Calculated properties

We ran HSE06 on O vacancy in low-density a-InGaZnO4 (density 5.24 g/cm³) (168-atom supercell, sample 3, E_F at the CBM, referenced to ½O2) (remark: a learned potential made the glass; not checked against measurements; corrected for the glass's own relaxation) and found that its lowest formation energy plus long-range migration barrier (charge +2) is 3.68 eV.